Compound & Space group & Case & Method & Remark & Result \\
\hline
InCu3S2 & C2/m, no. 12 & - & DFT-PBEsol & - & lowest optical-branch frequency at the BZ center (negative for an imaginary mode) 13.64 cm^-1 \\
VRuAgAu & Pmmm & - & DFT-r2SCAN & doubtful & lowest optical-branch frequency at the BZ center (negative for an imaginary mode) 92.11 cm^-1 \\
ordered Ta0.5Nb1.5Ni & Amm2, no. 38 & (100)-plane biaxial strain: -2.4%, cell clamped out of plane & DFT-r2SCAN & - & lowest optical-branch frequency at the BZ center (negative for an imaginary mode) 125.0 cm^-1 \\
ScAlN2 & Pmc21 & -0.75% uniaxial strain along [010] & DFT-PBEsol & - & ΔE vs. the undeformed cell 0.176 meV/atom \\